First-principles data

1. Hg6BeMgS8 (space group F-43m): PET-OMAD-S (machine-learned potential) aggregate shear-wave velocity VS 1.627 km s⁻¹, elastic Debye temperature θD 191.3 K
2. SnZnCuNaS4 (space group I-4): DFT-LDA aggregate shear-wave velocity VS 2.123 km s⁻¹, elastic Debye temperature θD 257.7 K
3. MoZrHfSi2 (space group Cmmm): PET-MAD-S 1.6 (machine-learned potential) aggregate shear-wave velocity VS 3.765 km s⁻¹, elastic Debye temperature θD 483.5 K
4. In8Ir3Co (space group P422): MACE-MPA-0 (machine-learned potential) aggregate shear-wave velocity VS 1.949 km s⁻¹, elastic Debye temperature θD 236.4 K